First-principles data

Crystal, Space group, Theory, P K-edge XANES first-peak cross section (full core hole) [Mb], Position of the first P K-edge XANES peak (full core hole) [eV], First-inflection energy of the phosphorus K absorption edge with a full 1s core hole [eV], Position of the most intense feature in the phosphorus K-edge spectrum calculated with a full 1s hole [eV]
MnCr(PO4)2, "P2_1/m, no. 11", "r2SCAN, with a whole hole", 0.751, 2152.52, 2151.6, 2152.5